{"formula": "RbGeFBr2", "sg": "#11", "case": "neutral fluorine vacancy, simulation box of 40 atoms", "xc": "GGA-PBEsol", "net spin moment of the cell [μB]": 1, "largest spin moment on one atom [μB]": 0.394}
{"formula": "(11-20) Hf6SnC surface", "sg": "#148", "case": "8.5 Å slab", "xc": "r²SCAN", "surface energy [J/m²]": 2.04}